DFT results

RPBE//rev-vdW-DF2 predicts that Al(CH₃CH(CH₂)CH₃)3Cl* on Al₃Sc(111) with mixed Al/Sc termination (remark: the same calculation in rev-vdW-DF2 missed its lab check) has a formation energy (against Al(s), CH4(g), HCl(g) and H2(g)) of 8.86 eV.

rev-vdW-DF2 gives N(CH3)2 adsorbed on Si-terminated tetragonal MoSi2(112) a shortest bond from adsorbate N to surface Si of 1.73 Å, a longest C-H bond length within the adsorbate of 1.11 Å and a C-N bond length within the adsorbate of 1.45 Å.

HSE06 hybrid DFT predicts that silicon-site molybdenum (Mo_Si) in 3C-silicon carbide (F-43m) (neutral, 2 unpaired electrons) (remark: from a small supercell, whose images affect the defect strongly) has an on-site force constant of Mo (in any direction) of 21.7 eV/Å².

RPBE//r²SCAN+rVV10 gives the reaction Al(PMe3)* + 3 F* → Al vacancy + AlF3(PMe3)(g) at a top Al atom (originally bonded to 5 F) on AlF3 in amorphous form (1.39 nm² cell) (remark: not checked against measurements; a state may be metastable; one site of one small amorphous model) a desorption energy of the etch product of 1.72 eV.

r²SCAN-D4//ωB97X-D3(BJ) predicts that gaseous IrF6⁺ (triplet, cation of: iridium hexafluoride) (remark: the singlet is spin-contaminated, so the true gap is probably about twice this) has an electronic energy of the singlet relative to the triplet of 0.20 eV.

RPBE ΔSCF on r²SCAN+rVV10 geometries predicts that a surface Ti atom (bonded to 8 Si, and to N of the adsorbate; 0.1 Å below the adsorbate-free surface's top heavy atom) beside adsorbed atomic N on pristine C54 TiSi2(001) (coverage 0.64 per nm²) (remark: its lab check passed, but had no case like this; the thin slab distorts; the surface is metastable, as it has a lower form; its calibration, in a metal, may not carry over) has a core-level Ti 2p3/2 binding energy (from the Fermi level, calibrated to one measured line) of 453.88 eV.

LAK on r²SCAN geometries predicts that an O atom (bonded to 1 In and 3 Zn; 2.80 Å from the defect) at an O vacancy holding one H (charge +1; as H on metal; the missing O was bonded to 1 In, 1 Ga and 1 Zn; nearest metals In at 1.7 Å, Ga at 2.1 Å, Zn at 2.2 Å, Zn at 2.8 Å and Ga at 3.0 Å) in melt-quenched amorphous InGaZnO4 (quench rate 3 K/ps) (remark: such values missed their lab check; a learned potential made the glass) has a quadrupole coupling C_Q of ¹⁷O of -2.77 MHz.

B2GP-PLYP-D3(BJ)//ωB97X-D3(BJ) predicts that the gas-phase dissociative electron attachment e⁻ + Co(CO)2(NO)(N2) → Co(CO)2(N2) + NO⁻ (remark: not checked against measurements; spin-contaminated) has a thermochemical threshold energy at 0 K of 1.82 eV.

HSE06 ΔSCF on r²SCAN+rVV10 geometries gives a surface Zr atom (bonded to 5 F and 3 O; 1.8 Å below the surface's top heavy atom; one of 3 alike) of fluorinated monoclinic ZrO2(-111) surface (18.0 F/nm²) (remark: its lab check passed, but had no case like this; the surface is metastable, as it has a lower form; less sure for a transition metal in a compound) a core-level Zr 3d5/2 binding-energy shift (relative to the substrate's own line) of 0.90 eV.

scalar-relativistic CCSD(T) gives an isolated pair of neutral Li and Nb atoms (lowest electronic state found, relative to the separate atoms) (remark: not checked against measurements) an interaction energy (0.1 Å apart) of 8466.9 eV, an interaction energy (0.125 Å apart) of 5850.4 eV, an interaction energy (0.15 Å apart) of 4231.8 eV, an interaction energy (0.2 Å apart) of 2460.5 eV, an interaction energy (0.25 Å apart) of 1594.1 eV and an interaction energy (0.3 Å apart) of 1102.1 eV.

HSEsol predicts that the oxygen–oxygen complex (O_i–O_i) in quartz (silica) (P3_221) (in its lowest form at each charge) (remark: not checked against measurements) has a transition level above valence band (0/-1) of 4.19 eV.

HSE06-D3(BJ)//r²SCAN+rVV10 gives tricarbonyl(trimethylenemethane)ruthenium adsorbed on a full inhibitor layer of acetic acid (bound by AcOH + NH2* → C2H3O2* + NH3; 4.3 per nm²) on amorphous Si3N4 with 4.3×10¹⁴ cm⁻² NH2 and 4.3×10¹⁴ cm⁻² NH (1.16 nm² cell) (remark: not checked against measurements; one patch of a glass that a learned potential made; the slab has a lower form) a molecular adsorption energy (negative if bound) of -0.67 eV.

DFT (PBEsol) predicts that ThCr2Si2-type YIr2Si2 (remark: not checked against measurements) has a product ρλ of resistivity and mean free path (constant mean free path, along a) of 20.0 ×10⁻¹⁶ Ω m², a product ρλ of resistivity and mean free path (constant mean free path, along c) of 11.5 ×10⁻¹⁶ Ω m² and a product ρλ of resistivity and mean free path (constant mean free path, averaged over directions) of 16.0 ×10⁻¹⁶ Ω m².

RPA@PBEsol//r²SCAN+rVV10 gives SiH4 on a Ge(100)-(2×1) slab whose dimer atoms each carry one Cl (coverage 0.78 per nm², intact) (remark: not checked against measurements) an adsorption energy (negative if bound) of -0.11 eV.

DFT (PBEsol) predicts that palladium on a lattice site (Pd_Ti) in hexagonal close-packed titanium (remark: this method missed its lab check) has a change in formation energy at a hydrostatic volume change of -1.5% of -42 meV, a change in formation energy at a hydrostatic volume change of +1.5% of 42 meV, a change in formation energy at -2% biaxial strain in the (001) plane of -78 meV, a change in formation energy at +2% biaxial strain in the (001) plane of 59 meV, a change in formation energy at -1% strain under uniaxial stress along [100] of -13 meV and a change in formation energy at +1% strain under uniaxial stress along [100] of 8 meV.

r²SCAN+rVV10 predicts that calcium-doped wurtzite ZnO (33.3% of cation sites) (stress-free, one quasi-random Zn32Ca16O48 cell) (remark: not checked against measurements) has a static permittivity perpendicular to c (at fixed strain) of 8.25 and a static permittivity along c (at fixed strain) of 10.86.

HSE06 on r²SCAN geometries predicts that a Ga atom (neighbours O at 1.86, 1.89, 1.90 and 1.95 Å; nearest metal Ga at 2.90 Å; 2.39 Å from the defect) at an O vacancy holding one H (charge 0; as H on metal; the missing O was bonded to 1 In and 3 Ga; nearest metals Ga at 1.8 Å, Ga at 2.0 Å, Ga at 2.4 Å, In at 2.5 Å and Ga at 3.3 Å) in amorphous multicomponent oxide with In, Ga and Zn cations in a mole ratio of 1:4:1 (remark: not checked against measurements; a learned potential made the glass; this method's Ga and In couplings were 30 to 70% too small in two measured radicals; the isotropic part lacks core polarization; this form is never the stable one in HSE06) has an isotropic ⁶⁹Ga hyperfine coupling of 323 MHz, a principal ⁶⁹Ga hyperfine value (smallest in size) of 295 MHz, a principal ⁶⁹Ga hyperfine value (middle in size) of 300 MHz and a principal ⁶⁹Ga hyperfine value (largest in size) of 375 MHz.

dielectric-dependent range-separated hybrid r²SCAN gives an adatom of K on free-standing monolayer GaS a most stable charge with Fermi level in mid gap of 1 e, a highest stable charge of 1 e and a lowest stable charge of -1 e.

ωB97M-V/C-PCM//B3LYP-D4 predicts that the aqueous reaction Si(CH3)3(NHSi(OH)3) + H3PO4 → Si(CH3)3(NH2) + Si(OH)3(OP(O)(OH)2) (undissociated molecules at 1 mol/L in pure water, no explicit solvent) (remark: checked against only a few measurements) has a Gibbs energy of reaction at 25 °C of -35.7 kJ/mol.

r²SCAN+rVV10 gives a C atom (in C6H18N3Ti; bonded to 3 H and N; one of 6 alike) of the adsorbed product of the step Ti(NMe2)4 → Ti(NMe2)3* + NMe2* on clean Cu(111) (coverage 1.14 per nm²) (remark: the product may have lower forms) a bond length C-H of 1.10 Å, a bond length C-N of 1.45 Å and a height above the adsorbate-free surface's top heavy atom of 3.2 Å.

r2SCAN meta-GGA predicts that tin on a lattice site (Sn_Si) in silicon (neutral) has an on-site force constant of Sn (in any direction) of 12.8 eV/Å².

ωB97X-D3(BJ) gives gaseous CH2NH2 (name: aminomethyl radical) a C-H bond length of 1.083 Å, a C-N distance of 1.392 Å and a N-H bond length of 1.009 Å.

r²SCAN + T-matrix and Boltzmann transport gives gallium-site cadmium (Cd_Ga) in gallium arsenide (charge -1, no free-carrier scattering, 1e20 defects/cm³) (remark: this method missed its lab check on dopants that give free carriers; the defect's scattering is probably a little low) a reduction of the lattice thermal conductivity at 300 K of 37 % and an added thermal resistivity at 300 K of 14 m K/kW.

r2SCAN meta-GGA gives an iron interstitial defect (Fe_i) in gallium nitride a distance from the Fe atom to its nearest neighbour, N (charge +3) of 1.94 Å, a distance from the Fe atom to its nearest neighbour, N (charge +2) of 1.92 Å, a distance from the Fe atom to its nearest neighbour, N (charge +1) of 2.07 Å and a distance from the Fe atom to its nearest neighbour, N (charge 0) of 1.97 Å.

r2SCAN meta-GGA gives platinum on a lattice site (Pt_W) in tungsten (Im-3m) a relaxation volume (216-site supercell) of -0.2 Å³, a distance from the defect atom to the nearest W atom of 2.79 Å and a Bader charge of the Pt defect atom of -1.28 e.

r²SCAN ΔSCF on r²SCAN+rVV10 geometries predicts that an O atom (bonded to C and Si; O-C 1.42 Å, O-Si 1.64 Å) of intact adsorbed Si(OEt)4 on a-HfO2 (6.7 OH/nm²) (coverage 0.84 per nm²) (remark: not checked against measurements; one small patch, and a learned potential made the glass; a bond of the surface opens) has a core-level O 1s binding-energy shift (relative to O bonded to C and Si in gaseous Si(OEt)4) of -0.75 eV, an initial-state part of the O 1s shift (relative to O bonded to C and Si in gaseous Si(OEt)4) of 0.26 eV and a final-state (screening) part of the O 1s shift (relative to O bonded to C and Si in gaseous Si(OEt)4) of -1.01 eV.

a mean-field microkinetic model on RPBE//rev-vdW-DF2 (worse than guessing on published processes) gives Ru growth on Ru(10-15) by thermal ALD, half-cycle A: Ru(tmm)(CO)3, half-cycle B: NH3 (doses: 10 Pa for 2 s then 100 Pa for 10 s, with 5 s purges, tmm: trimethylenemethane) (remark: this model missed its lab check; every site acts as a step edge in the model; the precursor already loosens a ligand as it lands; the model has no sink for the precursor's carbon, so any that stays limits growth; no growth of Ru, with solid C favoured; that may be false, as this functional puts deposition too far uphill) a net Ru growth per cycle (100 °C) of 0.00 atoms/nm², a net Ru growth per cycle (200 °C) of 0.00 atoms/nm² and a net Ru growth per cycle (300 °C) of 0.00 atoms/nm².

r²SCAN+rVV10 predicts that one gold atom on free-standing graphene with a single carbon vacancy whose 3 rim atoms are replaced by nitrogen (where it lands, in a periodic sheet of 71 atoms) has a work function (on the atom's side) of 4.14 eV.

optB86b-vdW gives monolayer GaS supported on a monolayer of polar α-phase In2Se3 (2×2 on √3×√3 cells, rotated by 30°, the polar layer strained to fit, the polar layer's dipole towards GaS, which lies on its fourfold side) (remark: not checked against measurements) a valence band maximum relative to the vacuum above of -5.387 eV and a conduction band minimum relative to the vacuum above of -4.666 eV.

B2GP-PLYP-D3(BJ)//ωB97X-D3(BJ) gives the gas-phase dissociative ionization e⁻ + Al(O2CH) → Al⁺ + O2CH + 2 e⁻ (remark: not checked against measurements) a thermochemical threshold energy at 0 K of 11.37 eV.

rev-vdW-DF2 gives Si-terminated HfSi(210) (unit cell with b < c < a) with an adsorbed layer of NH2 (1.07 nm² cell) a work function (7.5 per nm²) of 3.11 eV, a mean Bader charge per adsorbate (7.5 per nm²) of -0.63 e, a work function (11.2 per nm²) of 2.90 eV, a mean Bader charge per adsorbate (11.2 per nm²) of -0.65 e, a work function (15.0 per nm²) of 3.15 eV and a mean Bader charge per adsorbate (15.0 per nm²) of -0.62 e.

CCSD(T)//PBE0-D3(BJ) predicts that the gas-phase reaction Zr(OMe)4 + H2S → Zr(OMe)3(SH) + MeOH (remark: not checked against measurements) has a reaction enthalpy at 298 K of 35.5 kJ/mol.